Simulation summary

Q: What does TM give for C3H6N6O5 (space group P21/c) (at 3 GPa) (remark: doubtful)?
A: The hole mass (harmonic mean over directions) is 6.325 m_e.

Task: estimate the GGA-PBEsol result for tetragonal RbMg4Bi3 (space group P4/mmm).
Answer: hole mass (harmonic mean over directions) 0.352 m_e

Q: What does r2SCAN+SOC give for cubic RbTaO3 (space group Pm-3m) (same cell size and shape as KTaO3) (remark: doubtful)?
A: The hole mass (harmonic mean over directions) is 1.414 m_e.

Q: What does TASK give for tetragonal ordered CaZr0.5Ti0.5O3 (space group P4/mmm) (remark: doubtful)?
A: The hole mass (harmonic mean over directions) is 1.485 m_e.

Q: What does LDA give for monoclinic Ga4Al2P3As3 (space group Pm) (+2.4% strain applied along the [100] axis)?
A: The hole mass (harmonic mean over directions) is 0.156 m_e.

Task: estimate the r²SCAN result for Ga3AlN3P (space group R3m).
Answer: hole mass (harmonic mean over directions) 0.379 m_e

Task: estimate the SOGGA11 result for monoclinic C10H6O6 (space group C2/c) (pressurized to 4.5 GPa).
Answer: hole mass (harmonic mean over directions) 2.140 m_e

Task: estimate the GGA-PBEsol result for monoclinic C24H14N2O2Te2 (space group P2_1/c) (remark: doubtful).
Answer: hole mass (harmonic mean over directions) 4.285 m_e

Q: What does GGA-PBEsol give for In2O3 (space group C2/m) (+3% biaxial strain in the (001) plane) (remark: doubtful)?
A: The hole mass (harmonic mean over directions) is 2.563 m_e.

Q: What does GGA-PBEsol give for triclinic BeK2SiTeSe3 (space group P1)?
A: The hole mass (harmonic mean over directions) is 0.589 m_e.

Task: estimate the GGA-PBEsol result for NaAgI6 (space group P-1) (+0.75% biaxial strain in the (001) plane).
Answer: hole mass (harmonic mean over directions) 0.251 m_e, energy relative to the unstrained cell 0.167 meV/atom and mean in-plane stress, positive in tension 0.097 GPa

Task: estimate the GGA-PBEsol result for orthorhombic H3GaNF3 (space group Aem2) (+2.25% (010) biaxial strain, out-of-plane dimension fixed) (remark: doubtful).
Answer: hole mass (harmonic mean over directions) 3.914 m_e